Crystal & Symmetry & Case & Method & Remark & Total magnetization of the cell [μ_B] & Largest on-site spin moment [μ_B] \\
\hline
BaCd$_{2}$CSe & P3m1, no. 156 & neutral point defect Se$_\text{Cd}$ (7-fold site), biaxially strained by -1% in the (0001) plane (ordered-cell indices), supercell of 30 atoms & PBE & - & 2 & 0.543 \\
Sn3N4 & P31c & Al substituting for Sn (site 1 of 2), 1 in 12 & PBEsol & doubtful & 0.500 & 0.089 \\